Calculated properties

According to ωB97M-V//r²SCAN+rVV10 with a CCSD(T) cluster correction, the etch step (*O)3Si(OH) + HF(g) + HF(g) → (*O)2SiF(OH) + *OH + HF(g) (HF breaking the Si-O back bond, with a second HF as the proton's relay) on amorphous SiO₂ with an OH coverage of 4.1 nm⁻² (1.45 nm² cell, Si site starting with 1.59, 1.61, 1.64 and 1.65 Å bonds to O) (remark: not checked against measurements; one patch of a glass that a learned potential made; one site of one small amorphous model; the surface is metastable, as it has a lower form) has a ΔEco-ads of the two molecules prior to reaction (negative means binding) of -1.08 eV, an overall reaction energy, separated reactants to separated products of -0.11 eV and a reaction energy with products still adsorbed, relative to the separated reactants of -0.40 eV.